Simulation summary

Task: estimate the rev-vdW-DF2 result for the step in which adsorbed NH3 and adsorbed O react to give adsorbed NH2 and adsorbed OH on Rh(100) (remark: this method missed its lab check; the barrier may be too low, as DFT didn't follow the whole path).
Answer: reaction barrier referenced to the separately adsorbed reactants 0.51 eV

Q: What does rev-vdW-DF2 give for cyclo[CCCH2CH2CCCHCH](ads) + O(ads) → cyclo[CCCH2CHCCCHCH](ads) + OH(ads) on Ir(100) (remark: this method missed its lab check)?
A: The reaction barrier referenced to the separately adsorbed reactants is 1.15 eV.

Task: estimate the rev-vdW-DF2 result for the reaction MoCp2Cl2* + Al(CH3)3* → MoCp2Cl* + Al(CH3)3Cl* on Mo(110) (remark: this method missed its lab check; the barrier may be far too high, as the path may not begin at the reactant's lowest pose; only an estimate, as no saddle converged).
Answer: reaction barrier referenced to the separately adsorbed reactants 0.50 eV